First-principles data

Ge, substitutional Br atom (Br$_{\mathrm{Ge}}$) / HSE06 / d$_{min}$(Br–Ge), q = +2: 2.66 Å / bromine displacement from the lattice site in the +2 charge state: 0.16 Å / d$_{min}$(Br–Ge), q = 0: 2.61 Å / bromine displacement from the lattice site in the 0 charge state: 0.94 Å / d$_{min}$(Br–Ge), q = -1: 2.48 Å / bromine displacement from the lattice site in the -1 charge state: 1.42 Å
cristobalite-like GeSe$_{2}$ (I$\bar{4}$2d, #122), Br atom occupying a Se lattice site (Br$_{\mathrm{Se}}$) / HSE06 / d$_{min}$(Br–Ge), q = +1: 2.52 Å / bromine displacement from the lattice site in the +1 charge state: 0.16 Å / d$_{min}$(Br–Ge), q = -1: 2.31 Å / bromine displacement from the lattice site in the -1 charge state: 0.25 Å